First-principles data

HSE06 on r2SCAN+rVV10 geometries predicts that a Janus monolayer of NbOFCl (NbOI2-type) with F facing up and Cl facing down (uniform switching path, fixed lattice constants) (remark: not checked against measurements; not at this method's own saddle) has a switching energy barrier of 16.47 meV per 8-atom cell.